When Co2Cu2Ni3 (Cm) is calculated with r2SCAN, the formation energy from the elements is 0.1 eV/atom.

We ran PBEsol+SOC on HoPo (I4/mmm) (ε_biax = +3% in the (001) plane) and found that its D(E) averaged from about 0.4 eV below to about 0.4 eV above EF is 2.413 states/eV per atom, its highest spin magnetic moment among all atomic sites is 3.172 Bohr magnetons and its maximum absolute site-resolved orbital moment m_orb is 3.818 Bohr magnetons.

When Lu3Bi3Al2N (Fmm2) (on the lattice of Lu3Sc3Al2N) is calculated with HISS, the calculated bandgap energy is 0.0 eV.

We ran PBEsol on Cu₅Fe₃ (P2/m) (remark: doubtful: the cells may be in different spin or electronic states, so their differences needn't come from the stated change) and found that its D(E) averaged from about 0.4 eV below to about 0.4 eV above EF is 0.865 states/eV per atom and its highest spin magnetic moment among all atomic sites is 2.613 Bohr magnetons.

We ran r2SCAN on Y4AlBi5 (I4/m) and found that its formation energy from the elements is -0.8 eV/atom.

We ran r2SCAN on Na2BeGeP2 (P3m1) and found that its E_onset (α = 10 μm⁻¹) is 2.289 eV, its spectral reflectance at 589 nm is 33.12 %, its refractive index at 589 nm is 3.702, its imaginary part of the refractive index at 589 nm is 0.183, its refractive index at 193 nm is 1.729 and its imaginary part of the refractive index at 193 nm is 2.268.

We ran HSE06 on SrHfPb2O6 (F-43m) and found that its calculated smallest direct gap is 4.205 eV.

We ran r2SCAN on CuEuTeF (P4/nmm) and found that its highest spin magnetic moment among all atomic sites is 6.837 Bohr magnetons.

When Y₂LaO₄ (Cmcm) (ε_biax = +1.5% in the (001) plane) is calculated with MACE-MPA-0 (machine-learned potential), the elastic strain energy is 4.469 meV per atom and the average in-plane normal stress (+ tensile, − compressive) is 3.139 GPa.

When Zn₃Hg₂S₂Te₃ (R3m) (+3% axial strain along [11̄00] at fixed cross-section) is calculated with MACE-MPA-0 (machine-learned potential), the elastic strain energy is 4.810 meV per atom and the axial stress under uniaxial loading (tensile positive) is 1.656 GPa.

When Sn₃NiRh₂La₃ (P6̄2m) is calculated with MACE-MPA-0 (machine-learned potential), the stiffness matrix element C44 is 44.64 GPa, the Poisson's ratio (Voigt–Reuss–Hill average) is 0.306, the vL (polycrystal) is 4.027 km/s, the transverse sound velocity vt of the polycrystalline aggregate is 2.128 km/s and the Debye temperature from elastic constants is 249.6 K.

We ran LAK on ZrCa₂O₄ (I4/mmm) (remark: doubtful) and found that its electron effective mass m* is 0.57 m_e.

We ran r2SCAN+D3(BJ) on C₂₀H₁₂N₄S₄ (C2/c) and found that its formation energy from the elements is 0.0 eV/atom.

When IrF₄ (Fdd2) (at 7.5 GPa) is calculated with CHGNet 0.3.0 (machine-learned potential), the atomic volume is 11 Å^3/atom.

We ran r2SCAN on FeNi2Ga (Fm-3m) (spins up-up-down-down) and found that its D(E) averaged from about 0.4 eV below to about 0.4 eV above EF is 0.791 states/eV per atom, its highest spin magnetic moment among all atomic sites is 3.056 Bohr magnetons and its energy relative to the FM-initialized state is 113.5 meV per Fe atom.

We ran PBEsol on GaMn₅ (Cmmm) (ε_biax = +1% in the (001) plane) and found that its atomic volume is 11 Å^3/atom.